Simulation summary

ordered PbGe₀.₅Sn₀.₅ (R3̄m, #166) / HISS / near-Fermi-level density of states (DOS, window half-width ≈ 0.2 eV) 0.096 states/eV per atom
CuIn (P6₃/mmc, #194), ε_[11̄00] = -3%, uniaxial / r2SCAN+D3(BJ) / near-Fermi-level density of states (DOS, window half-width ≈ 0.2 eV) 0.405 states/eV per atom / average band velocity magnitude at EF 10.73 10⁵ m/s / E(ε) − E(0) 2.539 meV/atom / uniaxial normal stress (compression negative) -0.984 GPa
NbTiN₂ (Pmc2₁, #26), lattice fixed to that of NbMoN₂ / MS1 / near-Fermi-level density of states (DOS, window half-width ≈ 0.2 eV) 0.610 states/eV per atom
Ga₅N₂PAs₂ (R3m, #160) / LDA / near-Fermi-level density of states (DOS, window half-width ≈ 0.2 eV) 0.061 states/eV per atom